First-principles data

With HISS, we obtain for near-interface V_N in a SiO₂/Si₃N₄ stack (0.7 angstroms inside the Si₃N₄ (amorphous) from interface 1) (remark: one site in one model; a metastable level in HSE06; the same calculation in HSE06 missed its lab check) an E(0/-1) − EV, with EV of amorphous Si₃N₄ of 3.38 eV.
Calculations on interstitial H atom in the vicinity of the a-Al₂O₃/a-Si₃N₄ interface (site in a-Si₃N₄ at 4.0 Å from interface no. 2, coordinated by 1 N in the +1 state and by 1 N in the -1 state) with HSE06 (remark: one site in one model; a metastable level; the H stays a proton, with its electrons on the stack's own atoms; this method missed its lab check) yield an E(0/-1) − EV, with EV of amorphous Si₃N₄ of 0.48 eV, a (0/-1) charge transition level below the CBM of amorphous Si₃N₄ of 3.97 eV, an E(0/-1) − EV, with EV of amorphous Al₂O₃ of 2.60 eV and a (0/-1) charge transition level below the CBM of amorphous Al₂O₃ of 2.83 eV.